Calculated properties

r2SCAN+rVV10 gives AlCl3 adsorbed on a full inhibitor layer of (dimethylamino)trimethylsilane (bound by SiMe3(NMe2) → SiC5H14N* + ½ H2; 1.9 per nm²) on clean ruthenium (0001) surface (1.57 nm² surface unit cell) (remark: not checked against measurements; the inhibitors move aside, over an unknown barrier) a molecular adsorption energy (negative if bound) of -1.46 eV. optB88-vdW//r2SCAN+rVV10 predicts that (cyclopentadienyl)tris(dimethylamido)hafnium adsorbed on a full inhibitor layer of butanoic acid (bound by nPrCOOH → C4H7O* + O* + ½ H2; 4.0 per nm²) on clean tungsten (110) surface (1.48 nm² surface unit cell) (remark: not checked against measurements) has a molecular adsorption energy (negative if bound) of -1.33 eV. HSE06-D3(BJ)//r2SCAN+rVV10 gives H2 adsorbed on a full inhibitor layer of isopropanol (bound by iPrOH + OH* → C3H7O* + H2O; 3.6 per nm²) on amorphous Al<sub>2</sub>O<sub>3</sub> with 7.2×10¹⁴ OH/cm² (1.11 nm² surface unit cell) (remark: r2SCAN+rVV10 missed its lab check on layers' densities and losses; one patch of a glass that a learned potential made; the slab has a lower form) a molecular adsorption energy (negative if bound) of -0.11 eV. HSE06-D3(BJ)//r2SCAN+rVV10 predicts that ZrCl4 adsorbed on a full inhibitor layer of (dimethylamino)trimethylsilane (bound by SiMe3(NMe2) + H* → SiC3H9* + C2H7N; 2.8 per nm²), less one molecule per cell, on amorphous SiO<sub>2</sub> with 4.1×10¹⁴ OH/cm² (1.45 nm² surface unit cell) (remark: not checked against measurements; one patch of a glass that a learned potential made; the slab has a lower form) has a molecular adsorption energy (negative if bound) of -0.98 eV. r2SCAN+rVV10 gives H2 adsorbed on a full inhibitor layer of diethyl sulfide (bound by Et2S → C2H5S* + C2H5*; 2.6 per nm²) on clean molybdenum (110) surface (1.54 nm² surface unit cell) (remark: this method missed its lab check on layers' densities and losses; the reference surface relaxed to a lower form) a molecular adsorption energy (negative if bound) of -0.04 eV. optB88-vdW//r2SCAN+rVV10 predicts that bis(ethylcyclopentadienyl)ruthenium adsorbed on a full inhibitor layer of butanethiol (bound by BuSH + OH* → C4H9S* + H2O; 5.2 per nm²), less one molecule per cell, on amorphous InGaZnO<sub>4</sub> with 6.9×10¹⁴ OH/cm² (1.16 nm² surface unit cell) (remark: not checked against measurements; one patch of a glass that a learned potential made; the slab has a lower form) has a molecular adsorption energy (negative if bound) of -0.98 eV. RPBE//r2SCAN+rVV10 predicts that RuO4 adsorbed on O-terminated TiN(111) with 1 ML O on the sites of the next N layer and H on 1/3 of the O atoms (0.93 nm² surface unit cell) (remark: not checked against measurements; includes a rearrangement of the surface) has a molecular adsorption energy (negative if bound) of -2.31 eV. HSE06-D3(BJ)//r2SCAN+rVV10 predicts that (cyclopentadienyl)trimethoxohafnium adsorbed on a full inhibitor layer of bis(dimethylamino)dimethylsilane (bound by SiMe2(NMe2)2 + H* → SiC4H12N* + C2H7N; 1.7 per nm²) on amorphous HfO<sub>2</sub> with 6.7×10¹⁴ OH/cm² (1.19 nm² surface unit cell) (remark: not checked against measurements; one patch of a glass that a learned potential made) has a molecular adsorption energy (negative if bound) of -0.95 eV. HSE06-D3(BJ)//r2SCAN+rVV10 predicts that tetrakis(dimethylamido)hafnium adsorbed on a full inhibitor layer of butylphosphonic acid (bound by BuPO3H2 + OH* → PC4H10O3* + H2O; 3.4 per nm²), less one molecule per cell, on amorphous TiO<sub>2</sub> with 4.1×10¹⁴ OH/cm² (1.46 nm² surface unit cell) (remark: not checked against measurements; a better pose may have been missed; one patch of a glass that a learned potential made; the adsorbed precursor has a lower state, perhaps behind a barrier; the reference layer relaxed to a lower form) has a molecular adsorption energy (negative if bound) of -0.70 eV. rev-vdW-DF2//r2SCAN+rVV10 predicts that tricarbonyl(trimethylenemethane)ruthenium adsorbed on a full inhibitor layer of bis(dimethylamino)dimethylsilane (bound by SiMe2(NMe2)2 + H* → SiC4H12N* + C2H7N; 2.0 per nm²), less one molecule per cell, on β-Si<sub>3</sub>N<sub>4</sub>(0001) surface terminated with 6.0 OH nm⁻² and 6.0 NH nm⁻² (1.50 nm² surface unit cell) (remark: not checked against measurements; the slab has a lower form) has a molecular adsorption energy (negative if bound) of -0.65 eV. optB88-vdW//r2SCAN+rVV10 gives bis(ethylcyclopentadienyl)ruthenium adsorbed on a full inhibitor layer of 3-hexyne (bound by hexyne → C6H9* + ½ H2; 2.7 per nm²), less one molecule per cell, on clean copper (111) surface (1.48 nm² surface unit cell) (remark: not checked against measurements) a molecular adsorption energy (negative if bound) of -1.19 eV. optB88-vdW//r2SCAN+rVV10 predicts that tetrakis(ethylmethylamido)hafnium adsorbed on amorphous Si2N2O with 1.7 NH2, 3.4 OH and 3.4 NH per nm² (1.18 nm² cell) (remark: not checked against measurements; crowded by its periodic images; one patch of a glass that a learned potential made; the slab has a lower form) has a molecular adsorption energy (negative if bound) of -1.58 eV.